Calculated properties

crystal; space group; method; σ_abs/V for a small spherical nanoparticle in water at λ = 400–700 nm [μm²/μm³]; σ_abs/V for a small spherical nanoparticle in water at λ = 700–1350 nm [μm²/μm³]
BaPt2GaSi; P4/nmm; r2SCAN; 28; 6.0
Co3AuAl4; P4/mmm; r2SCAN; 15; 11